Calculated properties

Calculations on the (010) surface of Ti2SnGeO8 [Immm] (9.8 Å film) with r²SCAN yield an ionization potential (IP) of 7.76 eV.

With r2SCAN+rVV10, we obtain for an ultrathin sheet of HfS<sub>4</sub>V [No. 10] (1-layer-thick film) a near-Fermi-level density of states (DOS, window half-width ≈ 0.2 eV) of 0.276 states/eV per atom, a DOS spin polarization near E<sub>F</sub> of 88.68 % and a maximum site-projected spin moment of 1.145 Bohr magnetons.

Calculations on a Ta-on-Mo substitution (Ta<sub>Mo</sub>) in MoO<sub>6</sub>W [No. 38] (site fraction 1/4) with WC (remark: doubtful: it includes the strain energy of another functional's geometry) yield a substitution energy of -1.56 eV.

Calculations on H substituting for F in CrF3 [R-3c] (1 in 24) with PBE yield a substitution energy of 4.14 eV.

Calculations on a Nb-on-Zr substitution (Nb<sub>Zr</sub>) (next to 3 Ge and 4 Si) in GeSiZr<sub>2</sub> [No. 11] (12.5% Nb doping) with PBE yield a unit cell dimension a of 5.332 Å, a b-axis lattice constant of 3.841 Å, a length of lattice vector c of 7.037 Å, an average distance from the dopant site to its 7 nearest neighbors of 2.792 Å and a relative variation of the volume per atom of -1.626 %.

Calculations on Ga<sub>2</sub>NP(11-20) surface [No. 156] (5.3 Å thick film) with PBEsol yield a mean nearest-neighbour (NN) spacing of 2.002 Å, a height difference between the highest and lowest nuclei in the film of 4.315 Å and a minimum nearest-neighbour distance of 1.855 Å.

Calculations on orthorhombic GeNi(010) surface [No. 62] (3.5 Å thick film) with LDA yield a near-Fermi-level density of states (DOS, window half-width ≈ 0.4 eV) of 0.636 states/eV per atom.

Calculations on Br substituting for Te (next to 6 Ge) in Ge2SbAuTe5 [P3m1] (1 in 20) with optB88-vdW yield a near-Fermi-level density of states (DOS, window half-width ≈ 0.4 eV) of 0.378 states/eV per atom.

With r²SCAN, we obtain for Hf2CN [R-3m] a near-Fermi-level density of states (DOS, window half-width ≈ 0.4 eV) of 0.219 states/eV per atom.

Calculations on N<sub>2</sub>TiZr(11-20) surface [No. 187] (6.1 Å thick film) with PBE yield a work function of 3.40 eV.

In experiments on Bi2O2Se (I4/mmm), the ionisation energy is 5.1 eV (n-type, valence band level). Calculations on the (101) surface of Bi2O2Se [I4/mmm] (3.7 Å film) with PBE yield an ionization potential (IP) of 5.15 eV.

With AM05, we obtain for a neutral As-on-In antisite (As<sub>In</sub>) (next to 3 As and 1 Sb) in As<sub>2</sub>GaIn<sub>3</sub>Sb<sub>2</sub> [No. 160] (32-atom supercell, elemental reference states) (remark: doubtful: it includes the strain energy of another functional's geometry) a formation energy E<sub>f</sub> of 1.50 eV.